DFT results

- HfO2 in #14, shear along [-100] on (011) with the remaining stresses relaxed, baddeleyite cell with a < b < c and β = 100°: r2SCAN Hf-O bond length (most elongated bond of this type) under a shear strain of 0% 2.043 angstrom, Hf-O bond length (most elongated bond of this type) under a shear strain of 1.4% 2.051 angstrom, Hf-O bond length (most elongated bond of this type) under a shear strain of 3.5% 2.066 angstrom, Hf-O bond length (most elongated bond of this type) under a shear strain of 7% 2.094 angstrom, Hf-O bond length (most elongated bond of this type) under a shear strain of 10.5% 2.129 angstrom, Hf-O bond length (most elongated bond of this type) under a shear strain of 14% 2.173 angstrom